DFT results

rhombohedral K₂ZnGeCl₆ (R3) (-1.5% biaxial strain in the (10-10) plane) was studied in DFT (r2SCAN), where its energy relative to the unstrained cell equals 0.334 meV/atom and its mean in-plane stress, positive in tension equals -0.105 GPa.
Within DFT (LDA), tetragonal KAlS₂ (P-4m2) is found to have an electron effective mass of 0.30 m_e.
Ba2SrO3 (Immm) was studied in BEEF-vdW, where its formation energy equals -2.72 eV/atom.
Within DFT-PBEsol, tetragonal Mn₃Pb (P4mm) is found to have a volume of 14.7 Å³/atom.
Within PET-OMat-S (machine-learned potential), orthorhombic ZrSi₂C₃ (Imm2) is found to have a volume of 12.3 Å³/atom.
monoclinic Na₄HCl₂Br (P2/m) was studied in PBEsol0, where its calculated band gap equals 5.54 eV.
orthorhombic BaScZn₄ (Pmmm) was studied in DFT-PBEsol, where its volume equals 20.6 Å³/atom.
Within DFT (r2SCAN), theta-TaN (P-6m2) (-0.75% biaxial strain in the (10-10) plane) is found to have a lowest optical phonon at the zone centre (negative if imaginary) of 534.9 cm⁻¹.
orthorhombic WIn₂AsO₈ (Cmmm) was studied in hybrid DFT (HSE06), where its calculated band gap equals 0.00 eV.
monoclinic K₂Ag₂ThS₄ (C2/m) was studied in SevenNet-0 (machine-learned potential) (remark: without LO-TO splitting), where its highest zone-center phonon equals 270 cm-1.
orthorhombic BaCa₂FeO₅ (Immm) was studied in DFT-PBEsol (remark: doubtful), where its formation energy equals -2.49 eV/atom.
Within DFT (r2SCAN), orthorhombic lithium stannate (Li₂SnO₃) (Cmc2₁) is found to have an electron effective mass of 0.48 m_e.